First-principles data

crystal, symmetry, functional, result
V2MnFeRu4, I4/mmm, r²SCAN, mass density 9.620 g/cm^3; nearest-neighbor distance averaged over all atoms 2.586 Å; a-axis lattice constant 5.933 Å; unit cell dimension c 6.051 Å; V-site bond length averaged over the 8 nearest neighbours 2.586 Å
ZnCP2, C2/m, r2SCAN+rVV10, mass density 3.215 g/cm^3; nearest-neighbor distance averaged over all atoms 1.853 Å; a-axis lattice constant 6.709 Å; unit-cell parameter b 3.769 Å; unit cell dimension c 6.069 Å; β angle of the conventional unit cell 110.3 deg